Crystal & Symmetry & Case & Method & Remark & Result \\
\hline
TaS2 & R-3m & O substituting for S, 5.56% O & r²SCAN+D3(BJ) & - & doped-site bond distance d$_{avg}$, averaged over the 3 nearest neighbours 2.099 Å \\
tetragonal Cd$_{2}$Hg$_{2}$ZnTe$_{5}$ & I$\bar{4}$m2 & - & r2SCAN meta-GGA & - & orientationally averaged effective hole mass (harmonic average) 0.114 m₀ \\
Ni4ZnO8 & R-3m & Co substituting for Ni (site 1 of 2), 1 in 8 & r2SCAN meta-GGA & not the ground state & unit cell dimension a 5.612 Å; unit cell dimension c 14.67 Å; doped-site bond distance d$_{avg}$, averaged over the 6 nearest neighbours 1.923 Å; change in cell volume per atom -1.921 % \\
Y3GaSe2 & Immm & - & DFT (PBEsol) & - & DOS within ~0.2 eV of E$_{F}$ 0.229 states/eV per atom \\
tetragonal CaAg$_{2}$GaS$_{4}$ & I$\bar{4}$2m & (100) slab, 13.6 Å film & HSE06 hybrid DFT & - & DOS within ~0.2 eV of E$_{F}$ 0.291 states/eV per atom \\
Ti8C3N2 & C2/m & neutral C-on-N antisite, 26-atom cell, from the pure elements & PET-MAD-S 1.6 (machine-learned potential) & - & E$_{form}$ 2.1 eV \\
orthorhombic RuNi$_{5}$ & Amm2 & - & DFT (PBEsol) & - & cell volume per atom 11 Å3/atom \\
tetragonal La$_{5}$NS$_{4}$ & I4/mmm & - & PET-OMat-S (machine-learned potential) & - & elastic modulus C$_{44}$ 24.59 GPa; Poisson's ratio (Hill) 0.278; longitudinal wave velocity of the polycrystalline aggregate 4.796 km/s; v$_{t}$ (polycrystal) 2.662 km/s; θ$_{D}$ from elastic constants 305.1 K \\
monoclinic Hf$_{2}$Sn$_{2}$S$_{5}$Se$_{3}$ & Pm & Sb on the S site (SbS) (site 2 of 5), 1 in 10 & DFT-LDA & doubtful: it includes the strain energy of another functional's geometry & substitution energy 3.0 eV \\
TlInSe & - & slab model of the (100) surface, about 11 Å thick (on the ordered crystal's own axes), with Cs for the outermost Tl & vdW-DF2 & - & E$_{vac}$ − E$_{VBM}$ 1.9 eV \\
monoclinic La$_{2}$BiO$_{5}$ & C2 & neutral La vacancy defect (VLa) (site 3 of 4), 32-atom cell & DFT (PBEsol) & - & total spin magnetic moment of the cell 1 μB; largest local magnetic moment (spin contribution) 0.437 μB \\
cubic Cs$_{2}$SiF$_{6}$ (caesium hexafluorosilicate) & Fm$\bar{3}$m & - & GW (G0W0@r²SCAN) & - & calculated largest spacing between adjacent energy levels near the Fermi level 11.29 eV; calculated gap between the highest occupied and lowest unoccupied levels 11.29 eV \\
trigonal TaWS$_{2}$Se$_{2}$ & P3m1 & Sb on the W site (SbW), 1 in 4 & TPSS & - & DOS within ~0.4 eV of E$_{F}$ 0.452 states/eV per atom \\
Pb4Hf3TiO12 & Pm & Sn substituting for Pb (site 3 of 3), 1 in 8 & HSE06 hybrid DFT & - & substitution energy 0.2 eV \\
AgGaTe2 & I-42d & Ge substituting for Ga, 1 in 8 & r2SCAN meta-GGA & - & substitution energy 1.5 eV \\
cubic TaPtCuZn & F$\bar{4}$3m & Mn on the Pt site (MnPt), 1 in 8 & DFT (PBEsol) & - & DOS within ~0.4 eV of E$_{F}$ 0.518 states/eV per atom \\
TiPtAuCu & I-4m2 & (100) surface, 5.8 Å film & PBEsol+DMFT & - & maximum dynamically screened moment of a d shell in the paramagnetic state 0.352 μB; max. d-shell μ$_{inst}$ 1.636 μB; effective mass enhancement 1.214 \\
tetragonal Ca$_{2}$Zn$_{3}$Ga$_{4}$Al & P$\bar{4}$m2 & neutral Zn self-interstitial (Zn$_{i}$), 30-atom cell & HSEsol & - & DOS within ~0.4 eV of E$_{F}$ 0.193 states/eV per atom \\
Ba6AlIn3O12 & Amm2 & - & r2SCAN meta-GGA & - & calculated density 6.261 g cm⁻³; mean NN distance 2.198 Å; unit cell dimension a 5.825 Å; unit-cell edge length b 5.825 Å; unit cell dimension c 21.69 Å; In–neighbour distance averaged over the 5 closest atoms 2.131 Å \\
tetragonal Mg$_{2}$ScZn & P4mm & - & HSEsol & - & calculated band gap E$_{g}$ 0.0 eV \\
trigonal RuRhCoAl & P3m1 & neutral N interstitial (N$_{i}$), 36-atom cell & DFT (PBEsol) & - & max. displacement of host atoms 0.162 Å \\
orthorhombic IrRh$_{2}$In$_{3}$ & Cmmm & (010) slab, 19.7 Å film & GAM & - & DOS within ~0.2 eV of E$_{F}$ 0.461 states/eV per atom \\
ringwoodite (magnesium orthosilicate) & - & C on the O site (CO), 1 in 32 & r²SCAN+rVV10 & - & total spin magnetic moment of the cell 2 μB; largest local magnetic moment (spin contribution) 1.027 μB \\
tetragonal Ni$_{2}$Si$_{3}$ & P$\bar{4}$c2 & - & DFT (PBEsol) & - & cell volume per atom 12 Å3/atom \\